According to r2SCAN+rVV10, Pd5Hf3Na (space group P4/nmm, tetragonal) has a density of 10.97 g/cm³, an energy relative to the most stable decomposition products of 42 meV/atom, a cohesive energy of the solid of 5.49 eV/atom and a total DOS at the Fermi energy of 0.37 per eV per atom. According to r²SCAN, Ni2BaAs2 (space group P4/mmm, tetragonal) (remark: the magnetic order is undecided) has a magnetic moment of 0.00 μB per atom. At the r2SCAN+D4 level, ThTeClF (space group P2_1/m, monoclinic) shows a cell volume per atom of 24.3 Å³ per atom. According to r²SCAN, Ag2BaCl4 (space group I422, tetragonal) has a heat of formation of -1.58 eV/atom.